crystal	case	theory	remark	result
amorphous ternary oxide containing indium and zinc in a mole ratio of 2 to 1	O atom (bonded to 2 In and 2 Zn; 2.81 Å from the defect) at an O vacancy holding one H (charge -1; as H on metal; the missing O was bonded to 2 In and 2 Zn; nearest metals Zn at 2.1 Å, Zn at 2.2 Å, In at 2.5 Å, In at 2.5 Å and In at 3.2 Å)	LAK on r2SCAN geometries	such values missed their lab check; a learned potential made the glass; the structure isn't a minimum in HSE06; it may ionize in a larger cell; metals trap two of the electrons, and in HSE06 such forms are almost never as stable as charge +1; includes a lasting rearrangement of the glass	¹⁷O NMR quadrupolar coupling parameter C_Q 1.42 MHz
a-InGaZnO₄ (cooling rate 3 K/ps)	O atom (bonded to 1 In and 3 Zn at 1.96 to 2.21 Å), pristine, quenched model 6	r2SCAN with semicore states	such values missed their lab check; a learned potential made the glass	¹⁷O NMR quadrupolar coupling parameter C_Q 3.49 MHz
non-crystalline In–Ga–Zn oxide with [In]:[Ga]:[Zn] = 1:4:1	O atom (bonded to 1 In, 1 Ga and 1 Zn at 1.83 to 2.05 Å), pristine, quenched model 5	LAK on r2SCAN geometries	such values missed their lab check; a learned potential made the glass	¹⁷O NMR quadrupolar coupling parameter C_Q 3.64 MHz
amorphous ternary oxide containing gallium and zinc in a mole ratio of 2 to 1	O atom (bonded to 2 Ga and 1 Zn; 3.72 Å from the defect) at an O vacancy holding two H (charge 0; as two H on metals; the missing O was bonded to 2 Ga and 1 Zn; nearest metals Ga at 1.7 Å, Ga at 1.9 Å, Zn at 2.0 Å, Zn at 3.0 Å and Ga at 3.1 Å)	HSE06 on r2SCAN geometries	such values missed their lab check; a learned potential made the glass	¹⁷O NMR quadrupolar coupling parameter C_Q 5.94 MHz
amorphous ternary oxide containing gallium and zinc in a mole ratio of 5 to 1	O atom (bonded to 3 Ga; 2.43 Å from the defect) at an O vacancy holding one H (charge +1; as H on metal; the missing O was bonded to 3 Ga; nearest metals Ga at 1.7 Å, Ga at 2.3 Å, Ga at 2.5 Å, Ga at 2.9 Å and Ga at 3.3 Å)	r2SCAN	such values missed their lab check; a learned potential made the glass; the sign means little, as η is near 1	¹⁷O NMR quadrupolar coupling parameter C_Q 4.90 MHz; asymmetry parameter of the nuclear quadrupole interaction 0.97
amorphous ternary oxide containing indium and gallium in a mole ratio of 3 to 1	O atom (bonded to 2 In and 1 Ga; 3.78 Å from the defect) at an O vacancy (charge 0; the missing O was bonded to 3 In and 1 Ga; nearest metals In at 1.7 Å, In at 2.0 Å, Ga at 2.4 Å, In at 2.7 Å and In at 3.6 Å)	HSE06 on r2SCAN geometries	such values missed their lab check; a learned potential made the glass	¹⁷O NMR quadrupolar coupling parameter C_Q 5.95 MHz
amorphous ternary oxide containing indium and gallium in a mole ratio of 1 to 1	O atom (bonded to 3 In and 1 Ga at 1.89 to 2.49 Å), pristine, quenched model 7	r2SCAN with semicore states	such values missed their lab check; a learned potential made the glass	¹⁷O NMR quadrupolar coupling parameter C_Q -2.27 MHz
non-crystalline In–Ga–Zn oxide with [In]:[Ga]:[Zn] = 1:2:1	O atom (bonded to 2 Ga and 1 Zn; 3.36 Å from the defect) at interstitial H (charge +1; as a hydroxyl; nearest metals Ga at 2.3 Å, Ga at 2.6 Å, In at 2.7 Å, Ga at 2.8 Å and In at 3.0 Å)	r2SCAN	such values missed their lab check; a learned potential made the glass	¹⁷O NMR quadrupolar coupling parameter C_Q 4.15 MHz; asymmetry parameter of the nuclear quadrupole interaction 0.77
non-crystalline In–Ga–Zn oxide with [In]:[Ga]:[Zn] = 1:3:6	O atom (bonded to 1 Ga and 3 Zn; 3.63 Å from the defect) at interstitial H (charge -1; as a hydroxyl; nearest metals Zn at 2.3 Å, Zn at 2.4 Å, Ga at 2.6 Å, Zn at 2.6 Å and In at 3.0 Å)	LAK on r2SCAN geometries	such values missed their lab check; a learned potential made the glass; metals trap two of the electrons, and in HSE06 such forms are almost never as stable as charge +1; includes a lasting rearrangement of the glass	¹⁷O NMR quadrupolar coupling parameter C_Q 3.81 MHz
amorphous In-Ga-Zn oxide (In:Ga:Zn = 1:1:2)	O atom (bonded to 3 In; 3.12 Å from the defect) at an O vacancy (charge 0; the missing O was bonded to 2 In and 1 Ga; nearest metals Ga at 1.5 Å, In at 1.7 Å, In at 2.2 Å, Ga at 3.3 Å and Ga at 3.5 Å)	LAK on r2SCAN geometries	such values missed their lab check; a learned potential made the glass	¹⁷O NMR quadrupolar coupling parameter C_Q 4.37 MHz
non-crystalline In–Ga–Zn oxide with [In]:[Ga]:[Zn] = 2:1:2	O atom (neighbours Ga at 1.85 Å (which has 4 O), Zn at 2.04 Å (3 O), In at 2.18 Å (5 O), Zn at 2.43 Å (5 O); 3.59 Å from the defect) at an O vacancy with one H 3.5 Å away (charge -1; as H on metal; the missing O was bonded to 2 In and 1 Zn; the metals nearest to the vacant site are In at 1.6 Å, Zn at 1.7 Å, Zn at 1.8 Å, In at 3.6 Å and Zn at 4.0 Å)	LAK on r2SCAN geometries	such values missed their lab check; a learned potential made the glass; metals trap two of the electrons, and in HSE06 such forms are almost never as stable as charge +1	¹⁷O NMR quadrupolar coupling parameter C_Q 3.47 MHz; asymmetry parameter of the nuclear quadrupole interaction 0.81
non-crystalline In–Ga–Zn oxide with [In]:[Ga]:[Zn] = 1:1:4	O atom (of a hydroxyl; neighbours Zn at 2.03 Å (which has 5 O), Zn at 2.06 Å (4 O), In at 2.33 Å (6 O); H at 0.997 Å; 1.0 Å from the defect) at interstitial H (charge +1; as a hydroxyl; nearest metals Zn at 2.4 Å, In at 2.5 Å, Zn at 2.5 Å, In at 2.6 Å and Zn at 2.7 Å)	LAK on r2SCAN geometries	such values missed their lab check; a learned potential made the glass; includes a lasting rearrangement of the glass	¹⁷O NMR quadrupolar coupling parameter C_Q -5.19 MHz; asymmetry parameter of the nuclear quadrupole interaction 0.56
non-crystalline In–Ga–Zn oxide with [In]:[Ga]:[Zn] = 1:3:2	O atom (bonded to 3 Ga; 2.74 Å from the defect) at interstitial H (charge -1; as a hydroxyl; nearest metals Ga at 2.4 Å, Ga at 2.7 Å, Ga at 2.7 Å, Zn at 2.7 Å and Zn at 2.7 Å)	r2SCAN	such values missed their lab check; a learned potential made the glass; metals trap two of the electrons, and in HSE06 such forms are almost never as stable as charge +1; includes a lasting rearrangement of the glass	¹⁷O NMR quadrupolar coupling parameter C_Q 6.37 MHz; asymmetry parameter of the nuclear quadrupole interaction 0.37
amorphous ternary oxide containing indium and gallium in a mole ratio of 1 to 5	O atom (bonded to 3 Ga; 3.70 Å from the defect) at interstitial H (charge +1; as a hydroxyl; nearest metals Ga at 2.4 Å, Ga at 2.6 Å, Ga at 2.7 Å, In at 2.8 Å and In at 2.9 Å)	HSE06 on r2SCAN geometries	such values missed their lab check; a learned potential made the glass	¹⁷O NMR quadrupolar coupling parameter C_Q 5.57 MHz
amorphous In2O3	O atom (bonded to 3 In; 2.75 Å from the defect) at interstitial H (charge -1; as a hydroxyl; nearest metals In at 2.5 Å, In at 2.6 Å, In at 2.8 Å, In at 2.9 Å and In at 3.0 Å)	HSE06 on r2SCAN geometries	such values missed their lab check; a learned potential made the glass; it may ionize in a larger cell; metals trap two of the electrons, and in HSE06 such forms are almost never as stable as charge +1; includes a lasting rearrangement of the glass	¹⁷O NMR quadrupolar coupling parameter C_Q 5.68 MHz
amorphous ternary oxide containing indium and gallium in a mole ratio of 2 to 1	O atom (bonded to 3 In; 1.86 Å from the defect) at interstitial H (charge +1; as a hydroxyl; nearest metals Ga at 2.5 Å, In at 2.7 Å, In at 2.8 Å, Ga at 3.1 Å and In at 3.1 Å)	HSE06 on r2SCAN geometries	such values missed their lab check; a learned potential made the glass; includes a lasting rearrangement of the glass	¹⁷O NMR quadrupolar coupling parameter C_Q 3.06 MHz
non-crystalline In–Ga–Zn oxide with [In]:[Ga]:[Zn] = 2:3:1	O atom (of a hydroxyl; neighbours Ga at 1.89 Å (which has 5 O), In at 2.10 Å (6 O), Zn at 2.27 Å (5 O); H at 0.990 Å; 0.99 Å from the defect) at interstitial H (charge +1; as a hydroxyl; nearest metals Ga at 2.4 Å, Ga at 2.5 Å, Ga at 2.6 Å, In at 2.8 Å and Zn at 2.8 Å)	HSE06 on r2SCAN geometries	such values missed their lab check; a learned potential made the glass	¹⁷O NMR quadrupolar coupling parameter C_Q -5.04 MHz; asymmetry parameter of the nuclear quadrupole interaction 0.67
amorphous ternary oxide containing indium and gallium in a mole ratio of 1 to 2	O atom (bonded to 2 In and 2 Ga; 2.74 Å from the defect) at interstitial H (charge -1; as H on metal; nearest metals In at 1.8 Å, Ga at 2.3 Å, Ga at 2.5 Å, In at 3.0 Å and In at 3.1 Å)	LAK on r2SCAN geometries	such values missed their lab check; a learned potential made the glass; usually not the lowest form at this charge	¹⁷O NMR quadrupolar coupling parameter C_Q 1.95 MHz
non-crystalline In–Ga–Zn oxide with [In]:[Ga]:[Zn] = 2:1:3	O atom (bonded to 1 In, 1 Ga and 2 Zn at 1.89 to 2.17 Å), pristine, quenched model 6	r2SCAN with semicore states	such values missed their lab check; a learned potential made the glass	¹⁷O NMR quadrupolar coupling parameter C_Q 1.71 MHz
non-crystalline In–Ga–Zn oxide with [In]:[Ga]:[Zn] = 5:1:6	O atom (bonded to 1 In and 3 Zn; 3.45 Å from the defect) at an O vacancy holding one H (charge +1; as H on metal; the missing O was bonded to 3 In; nearest metals In at 2.1 Å, In at 2.3 Å, In at 2.5 Å, Zn at 3.4 Å and In at 3.5 Å)	HSE06 on r2SCAN geometries	such values missed their lab check; a learned potential made the glass	¹⁷O NMR quadrupolar coupling parameter C_Q -2.68 MHz
non-crystalline In–Ga–Zn oxide with [In]:[Ga]:[Zn] = 3:2:1	O atom (bonded to 2 In and 2 Ga; 2.78 Å from the defect) at an O vacancy holding two H (charge 0; as two H on metals; the missing O was bonded to 2 In and 1 Ga; nearest metals Ga at 2.0 Å, In at 2.0 Å, In at 2.2 Å, Ga at 3.2 Å and Ga at 3.4 Å)	r2SCAN	such values missed their lab check; a learned potential made the glass	¹⁷O NMR quadrupolar coupling parameter C_Q -1.45 MHz; asymmetry parameter of the nuclear quadrupole interaction 0.55
amorphous Ga-Zn oxide (Ga:Zn = 1:2)	O atom (bonded to 2 Ga and 1 Zn; 3.29 Å from the defect) at an O vacancy (charge +2; the missing O was bonded to 1 Ga and 2 Zn; nearest metals Zn at 1.8 Å, Ga at 1.9 Å, Zn at 2.2 Å, Ga at 3.1 Å and Zn at 3.4 Å)	LAK on r2SCAN geometries	such values missed their lab check; a learned potential made the glass; includes a lasting rearrangement of the glass	¹⁷O NMR quadrupolar coupling parameter C_Q 4.97 MHz
amorphous Ga2O3	O atom (bonded to 3 Ga; to 4 Ga without the defect; 2.30 Å from the defect) at an O vacancy holding one H (charge +1; as H on metal; the missing O was bonded to 3 Ga; nearest metals Ga at 1.9 Å, Ga at 2.1 Å, Ga at 2.1 Å, Ga at 3.0 Å and Ga at 3.2 Å)	LAK on r2SCAN geometries	such values missed their lab check; a learned potential made the glass	¹⁷O NMR quadrupolar coupling parameter C_Q 4.10 MHz
amorphous In-Ga-Zn oxide (In:Ga:Zn = 3:1:1)	O atom (bonded to 2 In, 1 Ga and 1 Zn; 2.73 Å from the defect) at an O vacancy (charge 0; the missing O was bonded to 1 In and 2 Ga; nearest metals In at 1.5 Å, Ga at 1.6 Å, Ga at 2.4 Å, Zn at 2.7 Å and In at 3.4 Å)	r2SCAN	such values missed their lab check; a learned potential made the glass	¹⁷O NMR quadrupolar coupling parameter C_Q -2.12 MHz; asymmetry parameter of the nuclear quadrupole interaction 0.76